DFT results

Crystal; Symmetry; Method; Result
Cl5 Ga1 Pu1; #15; r²SCAN+rVV10; "mh* (⊥ bc plane) 3.5 mₑ; b-axis hole mass mh,b 5.4 mₑ; c-axis hole effective mass 7.3 mₑ"
C₉H₇CrNO₃; #2; r²SCAN+rVV10; m*h (∥ [101̄]) 16 mₑ
Br1 Cl3 Zn2; #25; r²SCAN+rVV10; "hole effective mass along a 0.51 mₑ; b-axis hole mass mh,b 7.8 mₑ"
Rb2PdF4; P4/mmm; r²SCAN; c-axis hole effective mass 0.65 mₑ
RbK2MgCl5; Immm; r²SCAN+rVV10; "b-axis hole mass mh,b 0.79 mₑ; c-axis hole effective mass 34 mₑ"
NaPa2UO8; F222; r²SCAN; "b-axis hole mass mh,b 12 mₑ; hole effective mass along a 22 mₑ"
Ag1 I4 La1; #12; r²SCAN+rVV10; "b-axis hole mass mh,b 0.47 mₑ; mh at 10° to [100] 1.7 mₑ; hole effective mass at 10° from the normal to the ab plane 5.2 mₑ"
Cs1 Cu1 Se4; #19; r²SCAN+rVV10; "hole effective mass along a 2.5 mₑ; b-axis hole mass mh,b 7.5 mₑ; c-axis hole effective mass 9.8 mₑ"
CmSF; P4/nmm; r²SCAN; "hole effective mass mh* in the (001) plane 0.51 mₑ; c-axis hole effective mass 13 mₑ"
Bi1 Cu1 La2 Se5; #36; r²SCAN+rVV10; "hole effective mass along a 0.49 mₑ; c-axis hole effective mass 1.1 mₑ; b-axis hole mass mh,b 21 mₑ"
CaB2Se6; Cmce; r²SCAN+rVV10; "hole effective mass along a 0.41 mₑ; c-axis hole effective mass 0.48 mₑ; b-axis hole mass mh,b 0.98 mₑ"
C₁₈H₁₆CoN₆O₂S₂; #2; r²SCAN+rVV10; "m*h (∥ [111]) 3.5 mₑ; mh at 16° to [100] 48 mₑ"
Al1 Bi1 O3; #99; r²SCAN; "hole effective mass mh* in the (001) plane 0.42 mₑ; c-axis hole effective mass 2.4 mₑ"
Ag1 Cl6 Cs1 Zn2; #15; r²SCAN+rVV10; "hole mass 9° off the c-axis 9.9 mₑ; hole eff. mass (9° from bc-plane normal) 26 mₑ; b-axis hole mass mh,b 27 mₑ"
Cr1 La2 O5; #62; r²SCAN+U; b-axis hole mass mh,b 0.90 mₑ
Cs1 I4 K1 Tl2; #10; r²SCAN+rVV10; "hole eff. mass (9° from bc-plane normal) 1.8 mₑ; b-axis hole mass mh,b 1.8 mₑ; hole mass 9° off the c-axis 2.1 mₑ"
Cl8 Cs2 Hg3; #12; r²SCAN+rVV10; "b-axis hole mass mh,b 1.6 mₑ; c-axis hole effective mass 6.1 mₑ; mh* (⊥ bc plane) 25 mₑ"
Mn2 O9 Sr3 V1; #13; r²SCAN+U; "hole mass 9° off the c-axis 0.85 mₑ; b-axis hole mass mh,b 1.9 mₑ; hole eff. mass (9° from bc-plane normal) 4.2 mₑ"
Cl5 In3 Mn1; #140; r²SCAN+U+rVV10; "hole effective mass mh* in the (001) plane 0.46 mₑ; c-axis hole effective mass 8.0 mₑ"
Br2 Hf1 I4 Tl2; #12; r²SCAN+rVV10; "b-axis hole mass mh,b 0.52 mₑ; c-axis hole effective mass 0.96 mₑ; mh* (⊥ bc plane) 9.4 mₑ"
Np2 Pu1 Rb3 Te6; #162; r²SCAN+rVV10; "hole effective mass mh* in the (001) plane 0.81 mₑ; c-axis hole effective mass 19 mₑ"
Cl6 Li1 Tc1 Tl1; #163; r²SCAN+rVV10; "hole effective mass mh* in the (001) plane 3.2 mₑ; c-axis hole effective mass 2.2 mₑ"
C₁₆H₁₅ClN₂O₆; #2; r²SCAN+rVV10; "hole eff. mass (15° from bc-plane normal) 3.3 mₑ; effective hole mass along a direction 12 degrees from the crystallographic b axis 8.6 mₑ"
Cu2ZnSiS4; Pc; r²SCAN; "b-axis hole mass mh,b 1.1 mₑ; mh at 9° to [100] 1.8 mₑ; hole effective mass at 9° from the normal to the ab plane 2.1 mₑ"